Formula & Space group & System & Functional & Hole effective mass (harmonic mean over directions) [m₀] & Strain energy E$_{s}$ [meV/atom] & Mean biaxial stress (tension positive) [GPa] \\
\hline
Ge$_{4}$NiPt$_{3}$Ti$_{4}$ & R3m & (0001) plane strained biaxially by +3%, remaining dimensions unchanged & r²SCAN & 0.655 & 33.01 & 9.971 \\